DFT results

At the MACE-MPA-0 (machine-learned potential) level, CoPd3Ni2 (Amm2) shows a formation energy of 0.08 eV/atom.
At the DFT-PBE level, InGaSbAs (R3m) (remark: doubtful: it includes the strain energy of another functional's geometry) shows a formation energy of -0.21 eV/atom.
At the MACE-MPA-0 (machine-learned potential) level, CaNbO$_{2}$S (P4/mmm) shows a formation energy of -2.26 eV/atom.
According to PET-MAD-S 1.6+D3(BJ) (machine-learned potential), CaF$_{2}$I$_{2}$Zn (R$\bar{3}$m) has a formation energy of -1.87 eV/atom.
According to PBE+D3(BJ), GeSiO4 (C2/m) (remark: doubtful: it includes the strain energy of another functional's geometry) has a formation energy of -2.19 eV/atom.
At the PET-OMat-S (machine-learned potential) level, C$_{3}$Ge$_{2}$Sn$_{5}$ (R3m) shows a formation energy of 0.63 eV/atom.
According to DFT (r2SCAN), PdAu (I4/mmm) has a formation energy of -0.08 eV/atom.
In the lab, SeTl (tetragonal, I4/mcm) shows a formation enthalpy of -61.1 kJ/mol (298 K). According to DFT (LDA), SeTl (Pm$\bar{3}$m) has a formation energy of -0.09 eV/atom.
At the PBE+D3(BJ) level, PtS$_{4}$Ta (P2/m) shows a formation energy of -0.66 eV/atom.
According to DFT-PBEsol, Pb$_{4}$Se$_{7}$Sn$_{3}$ (R$\bar{3}$m) (R-3m order with 43% unlike pairs) (remark: doubtful: it includes the strain energy of another functional's geometry) has a formation energy of -0.50 eV/atom.
According to PW91, B$_{8}$CoMn (P2/m) (remark: doubtful: it includes the strain energy of another functional's geometry) has a formation energy of -0.16 eV/atom.
According to r2SCAN+D3(BJ), BiH$_{6}$KMg (P3m1) has a formation energy of 0.08 eV/atom.
At the SCAN level, In2GaAs2Sb (Imm2) shows a formation energy of -0.27 eV/atom.
According to PW91, Pb2SnCd2Se5 (R3m) has a formation energy of -0.52 eV/atom.
At the PBE+D3(BJ) level, InGa3Sb4 (P-4m2) (remark: doubtful: it includes the strain energy of another functional's geometry) shows a formation energy of -0.09 eV/atom.
At the PBE+D3(BJ) level, AlBNP (Pmm2) shows a formation energy of -0.19 eV/atom.